## silylated α-cristobalite SiO$_{2}$(101) (OSiMe3 coverage 2.4 nm⁻², OH coverage 2.4 nm⁻²), band of the antisymmetric deformation of CH3 bonded to Si (10 modes per cell) at the reacting site after the step O-H* + SiMe3(NMe2) → O-SiMe3* + HNMe2, 1.6 nm² cell
r2SCAN+rVV10 results
remark: such values missed their lab check in r2SCAN+rVV10; one of several forms of this termination; the product may have lower forms
intensity-weighted centroid of the harmonic frequencies: 1444 cm⁻¹
harmonic vibrational frequency upon H-to-D isotopic substitution: 1041 cm⁻¹